{"formula": "RhMnAs", "sg": "P-62m", "xc": "DFT (r2SCAN)", "density [g/cm³]": 8.58, "energy above competing phases [meV/atom]": -19, "cohesive energy [eV/atom]": 4.36, "states at Fermi level [per eV per atom]": 0.54}
{"formula": "BaMnCO3F2", "sg": "P6_3/m", "xc": "r²SCAN+rVV10", "density [g/cm³]": 4.79, "energy above competing phases [meV/atom]": -4, "cohesive energy [eV/atom]": 5.67}
{"formula": "FeMn4Nb2B2", "sg": "Pmmn", "xc": "DFT (r2SCAN)", "density [g/cm³]": 6.94, "cohesive energy [eV/atom]": 5.09, "states at Fermi level [per eV per atom]": 0.465}
{"formula": "cubic perovskite cesium tin bromide", "xc": "DFT (r2SCAN)", "density [g/cm³]": 4.13, "energy above competing phases [meV/atom]": -4, "cohesive energy [eV/atom]": 2.94}
{"formula": "Ta2Ni3Si", "sg": "P63/mmc", "xc": "DFT (r2SCAN)", "density [g/cm³]": 12.21, "energy above competing phases [meV/atom]": 12, "cohesive energy [eV/atom]": 6.26, "states at Fermi level [per eV per atom]": 0.58}
{"formula": "Sc2Cd3Si3O12", "sg": "Ia-3d", "xc": "DFT (r2SCAN)", "density [g/cm³]": 5.14, "energy above competing phases [meV/atom]": -6, "cohesive energy [eV/atom]": 5.70}
{"formula": "Sr2SbI", "sg": "R3m", "xc": "r²SCAN+rVV10", "density [g/cm³]": 4.38, "energy above competing phases [meV/atom]": 70, "cohesive energy [eV/atom]": 3.55}
{"formula": "LaCa2Ge2Si2", "sg": "P-4m2", "xc": "DFT (r2SCAN)", "density [g/cm³]": 4.23, "cohesive energy [eV/atom]": 4.31, "states at Fermi level [per eV per atom]": 0.46}
{"formula": "InLi5O4", "sg": "C2/m", "xc": "DFT (r2SCAN)", "density [g/cm³]": 3.90, "energy above competing phases [meV/atom]": 5, "cohesive energy [eV/atom]": 4.13}
{"formula": "Mg3Fe2SnS8", "sg": "R-3m", "xc": "DFT (r2SCAN)", "density [g/cm³]": 3.32, "energy above competing phases [meV/atom]": 61, "cohesive energy [eV/atom]": 3.91}
{"formula": "CsAs3F10", "sg": "P21", "xc": "DFT (r2SCAN)", "density [g/cm³]": 3.39, "cohesive energy [eV/atom]": 3.70}
{"formula": "ordered Na0.5Li0.5CaF3", "sg": "Cmc2_1", "xc": "DFT (r2SCAN)", "density [g/cm³]": 2.81, "energy above competing phases [meV/atom]": 66, "cohesive energy [eV/atom]": 4.91}
{"formula": "InCu2Pd2Ho", "sg": "P-4m2", "xc": "DFT (r2SCAN)", "density [g/cm³]": 10.33, "energy above competing phases [meV/atom]": 71, "states at Fermi level [per eV per atom]": 0.32}
{"formula": "Lu2Fe3Ga", "sg": "P63/mmc", "xc": "DFT (r2SCAN)", "density [g/cm³]": 9.98, "energy above competing phases [meV/atom]": 51, "cohesive energy [eV/atom]": 4.48, "states at Fermi level [per eV per atom]": 0.76}
{"formula": "Ti2CsTe3", "sg": "P4/mmm", "xc": "DFT (r2SCAN)", "density [g/cm³]": 4.80, "energy above competing phases [meV/atom]": 310, "cohesive energy [eV/atom]": 3.52, "states at Fermi level [per eV per atom]": 0.48}
{"formula": "H26Si14C5O25", "sg": "P1", "xc": "r²SCAN+rVV10", "density [g/cm³]": 1.30, "energy above competing phases [meV/atom]": 31, "cohesive energy [eV/atom]": 5.10}
{"formula": "LiMgRh2B", "sg": "P4/mbm", "xc": "DFT (PBE)", "density [g/cm³]": 6.37, "energy above competing phases [meV/atom]": 57, "cohesive energy [eV/atom]": 4.59, "states at Fermi level [per eV per atom]": 0.27}
{"formula": "Na3Nb(O2)4", "sg": "I-42m", "xc": "DFT (r2SCAN)", "density [g/cm³]": 3.29, "energy above competing phases [meV/atom]": 177, "cohesive energy [eV/atom]": 4.16}
{"formula": "Bi2OCl2F2", "sg": "C2/m", "xc": "r²SCAN+rVV10", "density [g/cm³]": 7.19, "energy above competing phases [meV/atom]": 38, "cohesive energy [eV/atom]": 3.62}
{"formula": "Sr4NI5", "sg": "C2/m", "xc": "DFT (r2SCAN)", "density [g/cm³]": 4.43, "energy above competing phases [meV/atom]": 65, "cohesive energy [eV/atom]": 3.45}
{"formula": "C4Cl6", "sg": "C2", "xc": "r²SCAN+rVV10", "density [g/cm³]": 1.86, "energy above competing phases [meV/atom]": 167, "cohesive energy [eV/atom]": 3.94}
{"formula": "Fe2CuLiTe2Se2", "sg": "P222_1", "xc": "DFT (PBEsol)", "density [g/cm³]": 5.34, "states at Fermi level [per eV per atom]": 0.24}
{"formula": "ZnW2O6", "sg": "P21/c", "case": "no spin", "xc": "DFT (r2SCAN)", "density [g/cm³]": 8.81, "cohesive energy [eV/atom]": 5.84, "states at Fermi level [per eV per atom]": 0.29}
{"formula": "FeCuSeI", "sg": "P3m1", "xc": "r²SCAN+rVV10", "density [g/cm³]": 5.60, "energy above competing phases [meV/atom]": 116, "cohesive energy [eV/atom]": 3.49}